Calculated properties

* yttrium nickel niobium oxide (Y₇NiNb₈O₃₂) [P1, #1]: r2SCANh crystallographic density D_x 5.53 g/cm^3, energy relative to the most stable decomposition products 47 meV atom⁻¹
* zirconium germanide (Zr₂Ge) [P-62m, #189], (30-31) surface plane: r2SCAN meta-GGA surface energy σ 2.00 J/m²
* Ba3Pd2Zn3 [Cmcm]: DFT (PBEsol) net magnetic moment μ 0.00 μB per atom
* NbBO₄ [I4₁/amd, #141], neutral niobium vacancy: r2SCAN meta-GGA ΔM_tot per vacancy 1 μB
* CsGeVS₅ [P-1, #2]: G0W0 with spin-orbit coupling calculated E_gap 1.91 eV
* ordered Ga₀.₅Al₁.₅O₃ [R-3, #148]: a fit to the RPA's screening (on r2SCAN's bands) inverse range of the dielectric screening 1.50 Å⁻¹
* Cd(C₆H₄N₅)₂·2H₂O [P2₁/c, #14]: r2SCAN+rVV10 K_0 27 GPa
* KLiF2 [P4/nmm]: r2SCAN+rVV10 E_form -3.08 eV atom⁻¹
* Co2CuGe2 [Pnma]: r2SCAN meta-GGA calculated E_gap 0.00 eV
* pyroxene NaMnGe₂O₆: r2SCAN+U E_form -1.99 eV atom⁻¹
* ScTi4N6 [Cmcm]: r2SCAN meta-GGA crystallographic density D_x 4.80 g/cm^3, energy relative to the most stable decomposition products 5 meV atom⁻¹, cohesive energy E_c 6.52 eV atom⁻¹, N(E_F) 0.15 per eV per atom
* intermetallic CaFe₃₁ [Fm-3m, #225]: r2SCAN meta-GGA crystallographic density D_x 7.55 g/cm^3, energy relative to the most stable decomposition products 107 meV atom⁻¹, cohesive energy E_c 4.48 eV atom⁻¹, N(E_F) 0.75 per eV per atom